First-principles data

crystal & symmetry & system & functional & PBEsol energy relative to the mixture of competing phases [meV atom⁻¹] \\
\hline
Mg2HfN2 & P-3m1 & compare: mixture & PBEsol against the same mixture relaxed again & 83 \\
Zr9O10 & C2 & compare: mixture & PBEsol against the same mixture relaxed again & 32 \\